Simulation summary

When the reaction Co(iPr-dad)2* → Co(CH3CH(CH3)NCHCNCH(CH3)CH3)(iPr-dad)* + H* on Co/Si-terminated CoSi(100) precovered with 2.6 CH3 per nm² (1.56 nm² cell, iPr-dad: 1,4-diisopropyl-1,4-diazabutadiene) is calculated with harmonic transition-state theory on optB88-vdW//rev-vdW-DF2 (remark: the same calculation in rev-vdW-DF2 missed its lab check on clean surfaces' barriers; the program warned about an electronic state; may be too fast, as any rise to the separated fragments isn't counted), the log10 of the forward rate constant in s⁻¹ at 200 °C is 6.3, the log10 of the forward rate constant in s⁻¹ at 300 °C is 7.5 and the log10 of the forward rate constant in s⁻¹ at 400 °C is 8.4.
We ran DD-PBE0 on HSE06 geometries on the ($\mathrm{H_{i}}$–$\mathrm{Y_{Ti}}$) defect complex in anatase (TiO$_2$) (charge +1, spin 1/2, about Cs symmetry, nucleus: H with 1 O at 0.97 Å, part of the defect, 4.98 Å from the atom with the most spin) (remark: a lower, rearranged state exists) and found that its isotropic hyperfine constant a of the ¹H nucleus is -0.01 MHz, its ¹H dipolar hyperfine coupling T (A∥ = a$_{iso}$ + 2T) is 0.55 MHz and its N↑ − N↓ in the atom's Voronoi cell is 0.000 electrons.
We ran HISS on the ($\mathrm{Zn_{Ga}}$–$\mathrm{Be_{Ga}}$) defect complex in wurtzite GaN (No. 186) (net spin 1 μB at charge +1 and 0 μB at charge 0) (remark: one charge is never the lowest (negative U)) and found that its mass-weighted displacement ΔQ between charge states +1 and 0 is 1.97 amu^½ Å and its maximum atomic displacement between charge states +1 and 0 is 0.17 angstrom.
When Sb substituting for one N atom 4.8 Å below the N-terminated (10$\bar{1}$1) surface of TaN in the ε phase is calculated with rev-vdW-DF2, the Δz of Sb from the topmost clean-surface atoms (positive outward) is -4.71 angstrom, the off-centre displacement of the antimony atom is 0.27 angstrom, the closest antimony–tantalum contact distance is 2.41 angstrom, the closest antimony–nitrogen contact distance is 2.80 angstrom, the partial charge on Sb from Bader analysis is -0.57 e and the maximum displacement of the host atoms is 0.54 angstrom.
We ran HSE06-D3(BJ)//r²SCAN+rVV10 on the reaction Si3H8(g) → SiH(SiH3)2* + H* (dissociative adsorption) at two neighbouring atoms of a step's edge (bare Si and bare Si) on otherwise H-covered Si(001)-(2×1) with SB steps (nonrebonded) (4.73 nm² cell) (remark: not checked against measurements) and found that its adsorption energy prior to reaction, negative for binding is -0.75 eV and its energy change on going from the separated reactants to the product is -2.80 eV.
When an ordered monolayer of the amine C18H39N (R-NH2 → RNH2*, R = octadecyl) on bare Pt(111) (4.28 molecules per nm², 2 per cell) is calculated with rev-vdW-DF2 (remark: not checked against measurements), the energy of reaction per attached molecule starting from the unfunctionalised substrate and the gas (negative if downhill) is -2.48 eV, the energy change per unit area on reaction of the gas with the uncoated surface (negative if energy is released) is -10.6 eV/nm² and the surface work function prior to functionalisation is 5.98 eV.
When the (111) surface plane of BeCu (No. 221) (15.4 Å slab, relaxed in the 1×1 cell, cut between atomic planes 0.77 Å apart, with Cu outermost on one side and Be on the other, on the side cut with Cu outermost, for the Be atom 2.20 Å below the outermost atom) is calculated with r²SCAN, the outward relaxation relative to the bulk-terminated position is -0.08 angstrom, the in-plane displacement from the bulk position is 0.00 angstrom, the net Bader charge is 1.42 e and the nearest Be–Cu separation is 2.202 angstrom.
When an ordered monolayer of the sulfonic acid C10H5F17O3S (R-SO3H → RSO3* + ½ H2, R = 1H,1H,2H,2H-perfluorodecyl) on unmodified cobalt (0001) is calculated with optB88-vdW on rev-vdW-DF2 geometries (remark: not checked against measurements; a small difference, which magnifies errors), the differential reaction energy per molecule from 2.72 to 3.17 molecules/nm² (negative = favorable) is -2.6 eV and the differential reaction energy per molecule from 3.17 to 3.81 molecules/nm² (negative = favorable) is -3.1 eV.
We ran HSE on substitutional N on an O site near the amorphous Al$_2$O$_3$/amorphous In$_3$GaZn$_2$O$_8$ interface (0.2 Å into the amorphous Al2O3 from interface 1, at a site bonded to 3 Al) (remark: one site in one model) and found that its net spin magnetic moment in charge state -1 is 0.00 Bohr magnetons, its shortest bond distance from the N atom, to a neighbouring Al, charge state -1 is 1.830 angstrom and its IAO charge of the N atom, charge state -1 is -1.13 e.
When B on Si's site next to interstitial Li in α-quartz SiO2 (P3221) (charge -1, spin 1/2, about C1 symmetry, nucleus: Si with 4 O at 1.60 to 1.63 Å, 3.17 Å from the atom with the most spin) is calculated with HSE (remark: this charge is never the stable one; the isotropic part lacks core polarization), the ²⁹Si A-tensor principal component of least magnitude is -30.7 MHz, the ²⁹Si hyperfine parameter A$_2$ (principal values ordered by magnitude) is -31.0 MHz and the ²⁹Si principal hyperfine coupling constant of largest magnitude is -38.0 MHz.
We ran rev-vdW-DF2 on CH$_3$ on the (10$\bar{1}$5) surface of ruthenium precovered with 8.9 CO species per nm² (1.35 nm² cell) (remark: the layer rearranges into a higher form than its reference, and a lower one may exist; the search may have missed a lower arrangement of the layer) and found that its nearest surface Ru distance from adsorbate C is 2.11 angstrom, its nearest surface Ru distance from adsorbate H is 2.01 angstrom and its max. C-H bond length (adsorbate) is 1.14 angstrom.
When a Si atom (bonded to 1 O at 1.67 Å, 2 N at 1.73 to 1.77 Å and 1 Si at 2.36 Å; 1.3 Å from the defect's centre; 1.1 Å into the amorphous Si2N2O from the interface) at an O vacancy (charge 0; 0.5 Å into the amorphous Si2N2O from the interface) in a stack of Si$_2$N$_2$O/Si(001) stack is calculated with r²SCAN ΔSCF on HSE06 geometries (remark: atoms' shifts narrowly missed their lab check; one small model of the interface; the frozen core made Si's shifts 12% too large in test molecules; includes this model's interface dipole), the binding-energy shift of the Si 2p photoemission line from its mean position in the defect-free Si interior is 2.36 eV.
When the Mo(NH)Br$_4$(ad) → Mo(HBr)NBr$_3$(ad) step on the Mo/N termination of β-Mo$_2$N(001) is calculated with r²SCAN+rVV10//rev-vdW-DF2 (remark: the same calculation in rev-vdW-DF2 missed its lab check; no saddle was found on the path), the energy of the highest point on the proposed path relative to the adsorbed reactant is 1.76 eV.
When a gain peak (mostly the rock of CH3 bonded to C) in the infrared difference spectrum (after less before, reacting groups only, field normal to the surface, 20 cm-1 line width) of the step SiH3(NiPr2) → SiH3* + NiPr2* on Mo(110) (clean) (1.1 nm² cell) is calculated with r²SCAN+rVV10 (remark: such values missed their lab check in r2SCAN+rVV10; the product may have lower forms), the vibrational frequency in the harmonic approximation is 1182 cm^-1.
When C diffusion along the coincidence interface of Ru(0001) with N-terminated wurtzite AlN(000-1) (matched at 4:3 surface cells, rotated by 30°, AlN strained by 0.5% and 0.5%) is calculated with r²SCAN (remark: this method missed its lab check; an idealized interface), the solute segregation energy from the preferred site in bulk ruthenium (negative for binding) is -0.72 eV.
We ran rev-vdW-DF2//r²SCAN+rVV10 on the reaction 1/2 I2(g) → I(surface) on ZrN(100) surface carrying 1.2 adsorbed iodine atoms per nm², with no adsorbates beforehand (0.84 nm² cell) (remark: not checked against measurements) and found that its mean energy change of the reaction on going from zero to this coverage is -2.44 eV.